Simulation summary

rhombohedral RbIF₆ (space group R-3m, rhombohedral) was studied in PBE, where its formation enthalpy equals -1.91 eV per atom. trigonal NaCaFeF₆ (space group P312, trigonal) was studied in r2SCAN+U, where its formation enthalpy equals -3.23 eV per atom. Within PBE, rhombohedral Sn₃(PO₄)F₃ (space group R3, rhombohedral) is found to have a formation enthalpy of -2.03 eV per atom. Within r²SCAN, monoclinic KCuRuF₇ (space group C2/c, monoclinic) is found to have a formation enthalpy of -2.20 eV per atom.